According to HSE06, Cr6AlGaN2 in Fm-3m has a formation energy from the elements of 0.41 eV atom⁻¹.

At the r2SCAN level, Cd1 Cl1 O2 Sb1 in P2₁/m shows a lowest Γ-point phonon frequency excluding acoustic modes (imaginary reported as negative) of 72.76 cm⁻¹, an average high-frequency dielectric constant of 4.274 and a long-wavelength refractive index n∞ averaged over polarisation directions of 2.067.

According to mTASK, Au1 Cu2 Mg1 in I4̄m2 has a theoretical Eg of 0.00 eV.

According to PET-MAD-S 1.6 (machine-learned potential), Ba3Sr5Ge16 in Pm has a Hill shear modulus of 17.92 GPa, an E_Hill of 45.72 GPa, a VRH Poisson's ratio of 0.276, a longitudinal wave velocity of the polycrystalline aggregate of 3.433 km/s, a transverse wave speed cT in a polycrystalline solid of 1.911 km/s and a Debye temperature ΘD from the average sound velocity of 207.7 K.

According to PBEsol, CsRb3Te2 in P-4m2 has a stiffness matrix element C13 of 8.41 GPa, a stiffness matrix element C33 of 20.13 GPa, a stiffness matrix element C44 of 4.67 GPa, a VRH Poisson's ratio of 0.317, a longitudinal wave velocity of the polycrystalline aggregate of 2.359 km/s and a transverse wave speed cT in a polycrystalline solid of 1.222 km/s.

At the r2SCAN+SOC level, Zr2SnN in P63/mmc shows a cell volume per atom of 17.3 Å³/atom.

At the HSE06 level, Ru2PtNi in Cmmm (+2.4% biaxial strain in the (100) plane, other dimensions held) shows a theoretical Eg of 0.00 eV.

According to r2SCAN, Fe1 Ti1 in Cmmm (on the lattice of MnFe) (remark: doubtful: it relaxed to a cell whose proportions differ from the given one's by over 8%) has a density of electronic states g(E) within roughly 0.2 eV on either side of the Fermi level of 0.836 states/eV per atom, a spin polarisation near the Fermi level of -33.96 % and a maximum site-projected spin moment of 2.157 Bohr magnetons.

At the r2SCAN level, Bi1 Er2 N2 in I4/mmm (on the lattice of Er2BiO2) shows a density of electronic states g(E) within roughly 0.2 eV on either side of the Fermi level of 0.770 states/eV per atom, a spin polarisation near the Fermi level of -19.56 % and a maximum site-projected spin moment of 2.989 Bohr magnetons.

According to PBEsol, Al1 As4 B1 Ga4 N2 in Cm has a cell volume per atom of 17.2 Å³/atom.

According to LDA, B1 Mg3 N3 in P4/mmm (remark: without LO-TO splitting) has an ω_max(Γ) of 1774 cm⁻¹.

At the WC level, Be1 Cd1 Ge1 O1 S3 in P1 (+2% biaxial strain in the (010) plane, other dimensions held) shows a theoretical direct band gap of 1.639 eV.